Simulation summary

## Co2Ag3Al3 in P4/mmm, under 10 GPa pressure
LDA results
electronic density of states near the Fermi level (within about 0.2 eV): 0.533 states/eV per atom
spin polarization near the Fermi level: 2.26 %
maximum atom-resolved spin moment: 0.130 Bohr magnetons

## LaZnPTe in R-3m
vdW-DF-C09 results
electronic density of states near the Fermi level (within about 0.2 eV): 0.112 states/eV per atom

## half-Heusler URhSb
r2SCAN+SOC results
electronic density of states near the Fermi level (within about 0.2 eV): 1.700 states/eV per atom
maximum atom-resolved spin moment: 1.959 Bohr magnetons
largest orbital moment magnitude on any atom: 1.681 Bohr magnetons

## NbTiMoS6 in P3m1
rVV10 results
electronic density of states near the Fermi level (within about 0.2 eV): 0.498 states/eV per atom